{"compound": "SiH(NMe2)3 adsorbed on Si(100)-(2×1), with one H on each dimer atom", "system": "not dissociated, surface concentration 0.85E14 cm-2", "method": "rev-vdW-DF2//r2SCAN+rVV10", "remark": "not checked against measurements", "adsorption energy (negative if bound) [eV]": -0.54}
{"compound": "COS on an a-HfO₂ surface with an OH density of 6.7 nm⁻²", "system": "not dissociated, surface concentration 0.84E14 cm-2", "method": "RPBE-D3//r2SCAN+rVV10", "remark": "not checked against measurements; one small patch, and a learned potential made the glass", "adsorption energy (negative if bound) [eV]": -0.45}
{"compound": "CO adsorbed on Mo(321)", "method": "RPBE//rev-vdW-DF2", "remark": "the same calculation in rev-vdW-DF2 missed its lab check", "adsorption energy (negative if bound) [eV]": -1.59, "formation energy (against CH4(g), H2O(g) and H2(g)) [eV]": 1.13}
{"compound": "amorphous SiO₂ with 4.1 F per nm², with adsorbed H₂S", "system": "not dissociated, surface concentration 0.69E14 cm-2", "method": "r2SCAN+rVV10", "remark": "not checked against measurements; one small patch, and a learned potential made the glass; the surface is metastable, as it has a lower form", "adsorption energy (negative if bound) [eV]": -0.29}
{"compound": "GaEt3 adsorbed on Si0.5Ge0.5(100)-(2×1), with one Cl on each dimer atom", "system": "not dissociated, surface concentration 0.82E14 cm-2", "method": "HSE06-D3//r2SCAN+rVV10", "remark": "not checked against measurements; one random arrangement of the alloy; at best metastable, as a reacted form is lower in r2SCAN+rVV10", "adsorption energy (negative if bound) [eV]": -0.60}
{"compound": "Et2S adsorbed on bare Cu(111)", "system": "not dissociated, surface concentration 1.14E14 cm-2", "method": "r2SCAN+rVV10", "remark": "this method missed its lab check", "adsorption energy (negative if bound) [eV]": -1.27}
{"compound": "AlMe2Cl adsorbed on θ-TaN(0001), with a full layer of NH in the places of the next N", "system": "coverage 1.12 per nm², intact", "method": "r2SCAN+rVV10", "remark": "not checked against measurements; an idealized termination; counts from the monomer, though the vapour can be largely dimers", "adsorption energy (negative if bound) [eV]": -1.23}
{"compound": "Ru(EtCp)2 adsorbed on Ru(10-11)", "method": "rev-vdW-DF2", "remark": "this method missed its lab check", "adsorption energy (negative if bound) [eV]": -1.66, "formation energy (against Ru(s), CH4(g) and H2(g)) [eV]": 12.46}
{"compound": "SiMe2(NMe2)2 adsorbed on TiN(111), with a full layer of NH in the places of the next N", "system": "coverage 1.08 per nm², intact", "method": "r2SCAN+rVV10", "remark": "not checked against measurements; an idealized termination", "adsorption energy (negative if bound) [eV]": -0.64}
{"compound": "adsorption system of MoO₂Cl₂ on hydroxylated Y₂O₃(111) (bixbyite), 3.1 bridging OH nm^-2", "system": "not dissociated, surface concentration 0.52E14 cm-2", "method": "HSE06-D3//r2SCAN+rVV10", "remark": "not checked against measurements; at best metastable, as a reacted form is lower in r2SCAN+rVV10", "adsorption energy (negative if bound) [eV]": -3.11}
{"compound": "Ru(EtCp)2 adsorbed on fluorinated wurtzite ZnO(10-10), with 11.9 F per nm²", "system": "not dissociated, surface concentration 0.50E14 cm-2", "method": "RPBE-D3//r2SCAN+rVV10", "remark": "not checked against measurements; the surface is metastable, as it has a lower form; a bond of the surface opens", "adsorption energy (negative if bound) [eV]": -1.40}
{"compound": "SiI₂ adsorbed on the Si-terminated TaSi₂(101̄2) surface", "method": "r2SCAN+rVV10//rev-vdW-DF2", "remark": "the same calculation in rev-vdW-DF2 missed its lab check; some starts fell apart, so it may be short-lived", "adsorption energy (negative if bound) [eV]": -2.55, "formation energy (against HI(g), SiH4(g) and H2(g)) [eV]": -2.37}